Computed values

Ca1 Ga2 N2 Sr1 (No. 99) was studied in r2SCAN meta-GGA, where its plasma frequency equals 3.66 eV, its rms Fermi velocity equals 7.26 ×10⁵ m/s, its resistivity times mean free path equals 28.7 ×10⁻¹⁶ Ω m², its lowest plasma frequency equals 1.95 eV, its highest plasma frequency equals 4.26 eV and its resistivity times mean free path along best axis equals 22.1 ×10⁻¹⁶ Ω m².
Ca1 Li1 Sn1 (No. 187) was studied in r2SCAN meta-GGA, where its plasma frequency equals 2.49 eV, its rms Fermi velocity equals 4.24 ×10⁵ m/s, its resistivity times mean free path equals 35.6 ×10⁻¹⁶ Ω m², its lowest plasma frequency equals 2.26 eV, its highest plasma frequency equals 2.59 eV and its resistivity times mean free path along best axis equals 31.6 ×10⁻¹⁶ Ω m².
In1 Mn1 Pd1 Pt1 (No. 119) was studied in r2SCAN meta-GGA, where its plasma frequency equals 4.55 eV, its rms Fermi velocity equals 5.89 ×10⁵ m/s, its resistivity times mean free path equals 15.3 ×10⁻¹⁶ Ω m², its lowest plasma frequency equals 3.43 eV, its highest plasma frequency equals 5.01 eV and its resistivity times mean free path along best axis equals 13.3 ×10⁻¹⁶ Ω m².
Ag1 Au1 Ba1 Zn2 (No. 44) was studied in r2SCAN meta-GGA, where its plasma frequency equals 4.88 eV, its rms Fermi velocity equals 6.79 ×10⁵ m/s, its resistivity times mean free path equals 15.2 ×10⁻¹⁶ Ω m², its lowest plasma frequency equals 4.37 eV, its highest plasma frequency equals 5.22 eV and its resistivity times mean free path along best axis equals 12.7 ×10⁻¹⁶ Ω m².
Ga1 Ru3 V2 (No. 123) was studied in r2SCAN meta-GGA, where its plasma frequency equals 3.97 eV, its rms Fermi velocity equals 3.57 ×10⁵ m/s, its resistivity times mean free path equals 12.8 ×10⁻¹⁶ Ω m², its lowest plasma frequency equals 1.34 eV, its highest plasma frequency equals 4.77 eV and its resistivity times mean free path along best axis equals 9.02 ×10⁻¹⁶ Ω m².
Within r2SCAN meta-GGA, Pd5 Sb2 (No. 12) is found to have a plasma frequency of 4.51 eV, a rms Fermi velocity of 5.60 ×10⁵ m/s, a resistivity times mean free path of 14.6 ×10⁻¹⁶ Ω m², a lowest plasma frequency of 4.06 eV, a highest plasma frequency of 5.11 eV and a resistivity times mean free path along best axis of 12.0 ×10⁻¹⁶ Ω m².
Within r2SCAN+rVV10, S5 Ta1 (No. 11) is found to have a plasma frequency of 2.67 eV, a rms Fermi velocity of 4.63 ×10⁵ m/s, a resistivity times mean free path of 33.4 ×10⁻¹⁶ Ω m², a lowest plasma frequency of 0.81 eV, a highest plasma frequency of 4.26 eV and a resistivity times mean free path along best axis of 13.1 ×10⁻¹⁶ Ω m².
Bi4 Pt3 Rh1 (No. 10) was studied in r2SCAN meta-GGA, where its plasma frequency equals 6.09 eV, its rms Fermi velocity equals 8.50 ×10⁵ m/s, its resistivity times mean free path equals 11.8 ×10⁻¹⁶ Ω m², its lowest plasma frequency equals 5.56 eV, its highest plasma frequency equals 6.54 eV and its resistivity times mean free path along best axis equals 10.4 ×10⁻¹⁶ Ω m².
Within r2SCAN+U, Fe1 Mn2 O4 (No. 12) is found to have a plasma frequency of 1.23 eV, a rms Fermi velocity of 1.39 ×10⁵ m/s, a resistivity times mean free path of 49.8 ×10⁻¹⁶ Ω m², a lowest plasma frequency of 0.46 eV, a highest plasma frequency of 1.93 eV and a resistivity times mean free path along best axis of 21.6 ×10⁻¹⁶ Ω m².
Within r2SCAN meta-GGA, B1 Sb2 Zr6 (No. 189) is found to have a plasma frequency of 2.11 eV, a rms Fermi velocity of 3.51 ×10⁵ m/s, a resistivity times mean free path of 40.6 ×10⁻¹⁶ Ω m², a lowest plasma frequency of 1.14 eV, a highest plasma frequency of 3.27 eV and a resistivity times mean free path along best axis of 17.1 ×10⁻¹⁶ Ω m².
Within r2SCAN meta-GGA, La2 Pt2 Y1 (No. 127) is found to have a plasma frequency of 2.82 eV, a rms Fermi velocity of 2.63 ×10⁵ m/s, a resistivity times mean free path of 18.2 ×10⁻¹⁶ Ω m², a lowest plasma frequency of 2.77 eV, a highest plasma frequency of 2.92 eV and a resistivity times mean free path along best axis of 17.8 ×10⁻¹⁶ Ω m².
Within r2SCAN+rVV10, Ba4 I3 Si1 (No. 13) is found to have a plasma frequency of 2.35 eV, a rms Fermi velocity of 4.98 ×10⁵ m/s, a resistivity times mean free path of 45.6 ×10⁻¹⁶ Ω m², a lowest plasma frequency of 2.26 eV, a highest plasma frequency of 2.49 eV and a resistivity times mean free path along best axis of 39.8 ×10⁻¹⁶ Ω m².
In1 N2 Sb1 Zr4 (No. 187) was studied in r2SCAN meta-GGA, where its plasma frequency equals 3.64 eV, its rms Fermi velocity equals 4.22 ×10⁵ m/s, its resistivity times mean free path equals 17.1 ×10⁻¹⁶ Ω m², its lowest plasma frequency equals 2.29 eV, its highest plasma frequency equals 4.15 eV and its resistivity times mean free path along best axis equals 13.1 ×10⁻¹⁶ Ω m².
Within r2SCAN meta-GGA, Ag1 Au15 In4 (No. 123) is found to have a plasma frequency of 7.43 eV, a rms Fermi velocity of 11.2 ×10⁵ m/s, a resistivity times mean free path of 10.3 ×10⁻¹⁶ Ω m², a lowest plasma frequency of 7.01 eV, a highest plasma frequency of 7.63 eV and a resistivity times mean free path along best axis of 9.74 ×10⁻¹⁶ Ω m².
Within r2SCAN meta-GGA, FeIr2 (P-3m1) is found to have a plasma frequency of 6.15 eV, a rms Fermi velocity of 4.11 ×10⁵ m/s, a resistivity times mean free path of 6.30 ×10⁻¹⁶ Ω m², a lowest plasma frequency of 3.71 eV, a highest plasma frequency of 7.06 eV and a resistivity times mean free path along best axis of 5.07 ×10⁻¹⁶ Ω m².
Within r2SCAN meta-GGA, MoIn4 (Im-3m) is found to have a plasma frequency of 1.16 eV, a rms Fermi velocity of 4.37 ×10⁵ m/s and a resistivity times mean free path of 173 ×10⁻¹⁶ Ω m².
Within r2SCAN meta-GGA, Ni2SnSb (P-6m2) is found to have a plasma frequency of 6.30 eV, a rms Fermi velocity of 7.21 ×10⁵ m/s, a resistivity times mean free path of 9.66 ×10⁻¹⁶ Ω m², a lowest plasma frequency of 4.84 eV, a highest plasma frequency of 6.91 eV and a resistivity times mean free path along best axis of 8.08 ×10⁻¹⁶ Ω m².
Cr1 Mn1 Ta2 (No. 225) was studied in r2SCAN meta-GGA, where its plasma frequency equals 5.29 eV, its rms Fermi velocity equals 5.02 ×10⁵ m/s, its resistivity times mean free path equals 10.2 ×10⁻¹⁶ Ω m² and its spin polarisation of current equals -53 %.
Nb2RhPt (P4/mmm) was studied in r2SCAN meta-GGA, where its plasma frequency equals 6.96 eV, its rms Fermi velocity equals 6.44 ×10⁵ m/s, its resistivity times mean free path equals 6.99 ×10⁻¹⁶ Ω m², its lowest plasma frequency equals 6.86 eV, its highest plasma frequency equals 7.16 eV and its resistivity times mean free path along best axis equals 6.83 ×10⁻¹⁶ Ω m².
In1 Ir2 Nb2 (No. 127) was studied in r2SCAN meta-GGA, where its plasma frequency equals 3.77 eV, its rms Fermi velocity equals 4.42 ×10⁵ m/s, its resistivity times mean free path equals 16.2 ×10⁻¹⁶ Ω m², its lowest plasma frequency equals 3.63 eV, its highest plasma frequency equals 4.02 eV and its resistivity times mean free path along best axis equals 13.9 ×10⁻¹⁶ Ω m².
Within r2SCAN+rVV10, Ba1 Bi2 Pd1 (No. 65) is found to have a plasma frequency of 2.46 eV, a rms Fermi velocity of 6.70 ×10⁵ m/s, a resistivity times mean free path of 59.0 ×10⁻¹⁶ Ω m², a lowest plasma frequency of 2.41 eV, a highest plasma frequency of 2.49 eV and a resistivity times mean free path along best axis of 56.0 ×10⁻¹⁶ Ω m².
Within r2SCAN meta-GGA, Al1 In3 La2 Zn4 (No. 115) is found to have a plasma frequency of 4.52 eV, a rms Fermi velocity of 7.56 ×10⁵ m/s, a resistivity times mean free path of 19.0 ×10⁻¹⁶ Ω m², a lowest plasma frequency of 3.88 eV, a highest plasma frequency of 4.80 eV and a resistivity times mean free path along best axis of 17.4 ×10⁻¹⁶ Ω m².
Within r2SCAN meta-GGA, Ba1 Pt3 (No. 166) is found to have a plasma frequency of 5.53 eV, a rms Fermi velocity of 7.88 ×10⁵ m/s, a resistivity times mean free path of 13.1 ×10⁻¹⁶ Ω m², a lowest plasma frequency of 1.53 eV, a highest plasma frequency of 6.68 eV and a resistivity times mean free path along best axis of 8.98 ×10⁻¹⁶ Ω m².
Pt1 Ta1 Te2 (No. 14) was studied in r2SCAN+rVV10, where its plasma frequency equals 1.75 eV, its rms Fermi velocity equals 2.29 ×10⁵ m/s, its resistivity times mean free path equals 40.9 ×10⁻¹⁶ Ω m², its lowest plasma frequency equals 1.48 eV, its highest plasma frequency equals 2.03 eV and its resistivity times mean free path along best axis equals 33.3 ×10⁻¹⁶ Ω m².